Calculated properties

Within harmonic transition-state theory on RPBE//rev-vdW-DF2, CH3CH* dissociation into CH3* and CH* on the Hf/N-terminated HfN(100) surface is found to have a log10 of the forward rate coefficient in s⁻¹ at 200 °C of -8.5, a log10 of the forward rate coefficient in s⁻¹ at 300 °C of -4.8, a log10 of the forward rate coefficient in s⁻¹ at 400 °C of -2.2 and a log10 of the reverse rate constant in s⁻¹ at 300 °C, per site at unit coverages of -3.4.
Within HSE06, Hf-site La in tetragonal hafnium(IV) oxide (remark: less sure for a partly filled d or f shell; the host's gap may be too narrow; set by a bond between the host's own atoms, which hardly bind the guest; not checked against measurements) is found to have a trap level Et − Ev (+/-) of 1.45 eV and a trap depth Ec − Et (+/-) of 4.89 eV.
Within r2SCAN ΔSCF on r2SCAN+rVV10 geometries, a Si atom (bonded to 2 N and 2 C) of intact adsorbed SiMe2(NMe2)2 on bare Cu(100) slab (areal coverage of 0.99 per square nanometer) (remark: not checked against measurements; the hole is probably overscreened in this small cell) is found to have a core-level Si 2p3/2 binding-energy shift (relative to Si bonded to 2 N and 2 C in gaseous SiMe2(NMe2)2, after adding the adsorbate-free surface's work function) of 0.66 eV and a final-state (screening) part of the Si 2p3/2 shift (relative to Si bonded to 2 N and 2 C in gaseous SiMe2(NMe2)2, after adding the adsorbate-free surface's work function) of -1.72 eV.
The ligand transfer F* + B(NMe2)3 → NMe2* + BF(NMe2)2, which hands NMe2 to a top La atom (originally bonded to 9 F) on LaF3(0001) (periodic surface cell, 1.33 nm² in area) was studied in RPBE//r2SCAN+rVV10 (remark: not checked against measurements), where its E_ads before reaction (negative = bound) equals 0.61 eV.
Hf on Y's site next to N on O's site in cubic Y2O3 (Ia-3) (charge -1, spin 1/2, on the Y site with 6 O at a mean 2.28 Å, about C1 symmetry, nucleus: Y with 6 O at 2.28 to 2.36 Å, with the most spin) was studied in DD-PBE0 on HSE06 geometries (remark: hardly checked against measurements for such a metal; the orbital term is left out, and may be large; the isotropic part lacks core polarization), where its isotropic part of the ⁸⁹Y hyperfine tensor equals -46.1 MHz and its ⁸⁹Y dipolar hyperfine coupling constant T (A∥ = A_iso + 2T) equals -2.17 MHz.
Within RPBE//rev-vdW-DF2, COOH adsorbed on Ir(211) precovered with 9.1 CO per nm² (1.09 nm² cell) (remark: the same calculation in rev-vdW-DF2 missed its lab check on clean surfaces) is found to have a formation energy E_f with respect to gaseous H2O, CH4 and H2 of 2.76 eV and an adsorption energy difference from the bare surface (positive if weaker) of 1.44 eV.
Within RPBE ΔSCF on r2SCAN+rVV10 geometries, a C atom (in C8H21N2Si; bonded to 3 H and C, and to W of the surface) of reacted SiH2(NEt2)2 (split into C8H21N2Si (on W) and H (on W)) on bare W(110) (coverage 0.67 per nm²) (remark: its lab check passed, but had no case like this; other products may be lower) is found to have a C 1s binding energy (referenced to the Fermi level, calibrated to one measured line) of 285.12 eV.
Within rev-vdW-DF2, the band of the C-C stretch of CH3 bonded to C (mixed with the rock of CH3 bonded to C; skeletal bend at C bonded to three C and N; the highest in wavenumber of 3 such; 2 modes per cell) at the reacting site before the step O-H* + O-SiH2(NHtBu)* → (O)2SiH2* + tBuNH2 (earlier: SiH2(NHtBu)2 binds at O-H and loses NHtBu as tBuNH2) on amorphous InGaZnO4 with 6.9 OH per nm² (1.2 nm² cell) (remark: one small patch, and a learned potential made the glass) is found to have an avg. bond length (stretching bonds) of 1.535 Å.
Within optB86b-vdW on r2SCAN geometries, a substitutional Nb atom in hafnium metal (Hf) (P63/mmc) (remark: not checked against measurements) is found to have a solution energy of Nb relative to bulk Nb of 0.57 eV.
gaseous MoH(CO)5 (name: pentacarbonylhydridomolybdenum) was studied in G0W0@ωB97X-D3(BJ)//ωB97X-D3(BJ) (remark: not checked against measurements), where its ionisation energy of occupied level 13, counted from the highest, degenerate levels grouped equals 19.1 eV, its ionisation energy of occupied level 14, counted from the highest, degenerate levels grouped equals 19.5 eV and its ionisation energy of occupied level 15, counted from the highest, degenerate levels grouped equals 35.1 eV.
The O atom (of those within 4 Å) whose 1s level changes most at an O vacancy holding one H (charge +1) in amorphous In-Ga oxide (In:Ga = 3:1) was studied in HSE06 on r2SCAN geometries (remark: such values missed their lab check; a learned potential made the glass; some sites aren't minima in HSE06; some sites include a lasting rearrangement of the glass), where its mean absolute nuclear quadrupole coupling constant C_Q of oxygen-17 across 24 sites equals 3.52 MHz, its minimum magnitude of the ¹⁷O quadrupolar coupling constant C_Q over 24 sites equals 0.98 MHz, its maximum absolute nuclear quadrupole coupling constant C_Q of oxygen-17 among 24 sites equals 7.08 MHz, its 1σ scatter of absolute ¹⁷O C_Q values over 24 sites equals 1.69 MHz, its unsigned ¹⁷O QCC (C_Q), avg. of the 4 O(2 In, 1 Ga) sites equals 4.95 MHz and its mean absolute value of C_Q(O-17) over the 4 sites bonded to 3 In equals 5.40 MHz.
Sb-substituted AlN in the zinc blende structure, with a Sb cation site fraction of 4.17% (zero pressure, one Al46Sb2N48 SQS) was studied in PBEsol (remark: not checked against measurements), where its unit-cell dimension a equals 4.406 Å.